PW6B95-D3(BJ)//ωB97X-D3(BJ) run on reactant complex of the gas-phase ligand exchange MoHCp(CO)3 + AlCl3 → MoHCl(CO)3 + AlCpCl2, singlet (remark: not checked against measurements) finished: H_rel (298 K, separated reactants as zero) = -76.3 kJ/mol
ωB97M-V//ωB97X-D3(BJ) run on reactant complex of the gas-phase oxidative addition Rh(EtCp)(CO) + H2O → RhH(EtCp)(OH)(CO), singlet (remark: not checked against measurements) finished: H_rel (298 K, separated reactants as zero) = -71.5 kJ/mol
PW6B95-D3(BJ)//ωB97X-D3(BJ) run on product complex of the gas-phase protolysis Pt(CH3)3Cp + HI → Pt(CH3)3I + CpH, singlet (remark: not checked against measurements) finished: H_rel (298 K, separated reactants as zero) = -51.7 kJ/mol
r²SCAN-D4//ωB97X-D3(BJ) run on reactant complex of the gas-phase oxidative addition Rh(acac) + H2S → RhH(acac)(SH), triplet; acac: acetylacetonate (remark: not checked against measurements; a ground state's spin is unsure) finished: H_rel (298 K, separated reactants as zero) = -125.2 kJ/mol
PW6B95-D3(BJ)//ωB97X-D3(BJ) run on gas-phase adduct of WO(OH)Cl₃ with H₂O preceding protonolysis to WO(OH)₂Cl₂ and HCl, singlet (remark: not checked against measurements) finished: H_rel (298 K, separated reactants as zero) = -63.8 kJ/mol
PBE0-D3(BJ)//ωB97X-D3(BJ) run on the product complex of the gas-phase abstraction WOCl4 + GeH3 → WOCl3 + GeH3Cl, doublet (remark: not checked against measurements; strong spin-orbit coupling is left out) finished: H_rel (298 K, separated reactants as zero) = -166.8 kJ/mol
r²SCAN-D4//ωB97X-D3(BJ) run on reactant-side complex in the gas-phase protolytic ligand exchange RhCl(PF₃)₂ + CH₃CH(CH₃)OH → Rh(CH₃CH(CH₃)O)(PF₃)₂ + HCl, singlet (remark: not checked against measurements) finished: H_rel (298 K, separated reactants as zero) = -122.9 kJ/mol
PW6B95-D3(BJ)//ωB97X-D3(BJ) run on reactant complex of the gas-phase protolysis WH(CH3O)Cp2 + CH3OH → W(CH3O)2Cp2 + H2, singlet (remark: not checked against measurements) finished: H_rel (298 K, separated reactants as zero) = -43.6 kJ/mol
PW6B95-D3(BJ)//ωB97X-D3(BJ) run on reactant complex of the gas-phase protolysis YCp3 + HCOOH → Y(HCOO)Cp2 + CpH, singlet (remark: not checked against measurements) finished: H_rel (298 K, separated reactants as zero) = -62.1 kJ/mol
PW6B95-D3(BJ)//ωB97X-D3(BJ) run on reactant complex of the gas-phase abstraction Ru(PhEt)(chd) + F → Ru(cyclo[C(CH2CH2)CHCHCHCHCH])(chd) + HF, doublet; PhEt: ethylbenzene, chd: 1,3-cyclohexadiene (remark: not checked against measurements) finished: H_rel (298 K, separated reactants as zero) = -241.0 kJ/mol
PBE0-D3(BJ)//ωB97X-D3(BJ) run on the reactant complex of the gas-phase protolysis ReF6 + (CH3)2NNH2 → Re(CH3N(CH3)NH)F5 + HF, doublet (remark: not checked against measurements; strong spin-orbit coupling is left out) finished: H_rel (298 K, separated reactants as zero) = -66.7 kJ/mol
ωB97M-V//ωB97X-D3(BJ) run on intermediate of the gas-phase ligand exchange Sc(Me-amd)Cp2 + BH3 → ScHCp2 + BH2N(C(CH3)(NCH3))(CH3), singlet, with both the old and the new bonds; Me-amd: N,N'-dimethylacetamidinate (remark: not checked against measurements) finished: H_rel (298 K, separated reactants as zero) = -155.4 kJ/mol
PBE0-D3(BJ)//ωB97X-D3(BJ) run on reactant complex of the gas-phase ligand exchange Ru(dmpd)2 + AlCl3 → Ru(dmpd)Cl + Al(dmpd)Cl2, singlet; dmpd: 2,4-dimethylpentadienyl (remark: not checked against measurements) finished: H_rel (298 K, separated reactants as zero) = -95.3 kJ/mol
PBE0-D3(BJ)//ωB97X-D3(BJ) run on gas-phase adduct of Sn(CH₃O)₃(CH₃) with CH₃OH preceding protonolysis to Sn(CH₃O)₄ and CH₄, singlet (remark: not checked against measurements) finished: H_rel (298 K, separated reactants as zero) = -38.3 kJ/mol
PBE0-D3(BJ)//ωB97X-D3(BJ) run on the product complex of the gas-phase protolysis Ni(CH2CHCH2)2 + HI → Ni(CH2CHCH2)I + CH3CHCH2, singlet (remark: not checked against measurements) finished: H_rel (298 K, separated reactants as zero) = -137.2 kJ/mol
ωB97M-V//ωB97X-D3(BJ) run on intermediate of the gas-phase reaction RuCp2 + Si(OH)(OSiH3)3 → RuCp(OH) + Si(OSiH3)3(cyclo[CHCHCHCHCH]), singlet, with both the old and the new bonds; second reactant: a molecular model of a lone silanol; surface modeled: silica (remark: not checked against measurements) finished: H_rel (298 K, separated reactants as zero) = 197.1 kJ/mol